Yb5Pd2 (C2/c) / r2SCAN / orbital-resolved DOS at E$_F$ for Yb 5d (eV⁻¹ per Yb atom): 0.39 / orbital-resolved DOS at E$_F$ for Yb 4f (eV⁻¹ per Yb atom): 0.65 / orbital-resolved DOS at E$_F$ for Pd 4d (eV⁻¹ per Pd atom): 0.097